DFT results

[r2SCAN+rVV10 with HSE06 band edges] LaYO3 (100) contacted by Co2MnSn (110) (remark: this method failed a lab check: a barrier's change between two metals on one substrate): Schottky barrier to the conduction band = 3.00 eV, Schottky barrier to the valence band = 3.35 eV
[r²SCAN] crystalline V on amorphous HfO2 with 2 O/nm² between them (remark: a learned potential made the glass; this method failed its lab check): effective work function = 3.893 eV
[r2SCAN+rVV10] I4/mcm CoSn2(101) on Pnma BaCu2S2(001) (remark: this method failed a lab check: work of separation): W_sep = 1.32 J/m²
[r2SCAN+rVV10] P42/mnm GeO2(100) on P21212 As2SO6(001): W_sep = 0.30 J/m², smallest cross-interface atomic separation = 2.68 Å, interface dipole (ID) = 0.38 eV
[dielectric-dependent PBE0] a-Al0.8Si0.2O0.36N0.83/4H-SiC (remark: a learned potential made the glass): theoretical band-gap energy of the gate insulator = 4.562 eV
[r2SCAN+rVV10] PbTe (110)/hexagonal Si3N4 (10-10) interface: W_sep = 1.24 J/m², smallest cross-interface atomic separation = 2.27 Å, interface dipole (ID) = -1.33 eV
[r2SCAN with HSE06 band edges] AlGaN2 (10-10)–Ta5B6 interface (remark: this method failed its lab check): Schottky barrier to the conduction band = 1.74 eV, Schottky barrier to the valence band = 2.44 eV
[r2SCAN+rVV10] Nb3B2 (110)/Tl (10-11) interface: W_sep = 2.19 J/m², smallest cross-interface atomic separation = 2.91 Å, work function difference (Nb3B2 minus Tl) = 1.22 eV
[r²SCAN] Er on In2AsP(001): interface energy E_int = -2.70 J/m²
[HSE] Mn in place of Ga or In at the interface of In0.25Ga0.75N on GaN(0001), 2.85×10¹⁴ per cm² (remark: a nearly equal site gives another shift): bulk-to-interface segregation energy ΔE_seg (In0.25Ga0.75N bulk reference) = 0.03 eV, band offset shift (In0.25Ga0.75N − GaN) = 0.14 eV
[r2SCAN+rVV10 with HSE06 band edges] BaZnF4 (010)/hexagonal BN (0001) stack: hole barrier from BaZnF4 into BN = -2.40 eV, electron barrier from BN into BaZnF4 = -0.75 eV
[r²SCAN] amorphous Be0.9Hf0.1O1.1 on GaN (remark: a learned potential made the glass): density ρ of the insulating film = 3.712 g/cm3, electronic contribution to the insulator's dielectric constant = 2.912
[r2SCAN+rVV10] Nb3S4 (11-20)/NiGe (001) interface: W_sep = 1.39 J/m², smallest cross-interface atomic separation = 2.18 Å, work function difference (Nb3S4 minus NiGe) = 0.34 eV
[r²SCAN] film of crystalline Hf3NbN4 on a-Al2O3 (remark: a learned potential made the glass): work function Φ of the detached electrode = 4.435 eV, work of separation W_sep without relaxation = 0.942 J/m²
[r2SCAN+rVV10] Ti3SiC2 (0001)/Ar (100) interface: smallest cross-interface atomic separation = 3.85 Å, interface dipole (ID) = 0.13 eV
[r2SCAN with HSE06 band edges] film of crystalline Ru3Ni on a-ZrO2, with 7 O/nm² at the interface (remark: a learned potential made the glass; doubtful): Schottky barrier to the valence band = 2.559 eV
[r²SCAN] film of crystalline TiZrC2 on a-HfO2 (remark: a learned potential made the glass): work function Φ of the detached electrode = 3.995 eV, work of separation W_sep without relaxation = 1.833 J/m²
[r2SCAN+rVV10 with HSE06 band edges] MgGeAs2 (001) contacted by HfSi2 (010) (remark: this method failed a lab check: a barrier's change between two metals on one substrate): Schottky barrier to the conduction band = 0.77 eV, Schottky barrier to the valence band = 0.75 eV
[r2SCAN+rVV10 with HSE06 band edges] Fe (110) bonded to monoclinic tungsten trioxide-structured WO3 (−101): Schottky barrier to the conduction band = 0.00 eV
[r2SCAN with HSE06 band edges] Si (001)–MoSi2 interface, with interfacial Er (remark: this method failed its lab check; 4f levels left out): Schottky barrier to the conduction band = 0.42 eV, Schottky barrier to the valence band = 0.70 eV
[r2SCAN with HSE06 band edges] AlGaAs2 (001)–Ni2Si interface (remark: this method failed a lab check: a barrier's change between two contacts on one III–V crystal; this method failed a lab check: a barrier's change between two nitrides or other such compounds on Si or Ge): Schottky barrier to the conduction band = 1.00 eV, Schottky barrier to the valence band = 0.73 eV
[r2SCAN+rVV10 with HSE06 band edges] cubic HfO2 (111) contacted by SrNb4O6 (001) (remark: this method failed a lab check: a barrier's change between two metals on one substrate): Schottky barrier to the conduction band = 1.57 eV, Schottky barrier to the valence band = 3.86 eV
[r2SCAN+rVV10] Au (111)/GdAlO3 (110) interface: smallest cross-interface atomic separation = 2.36 Å, interface dipole (ID) = 1.13 eV
[r2SCAN+rVV10] F-43m InP(110) on I-42d CuInSe2(110): hole barrier from InP into CuInSe2 = -0.51 eV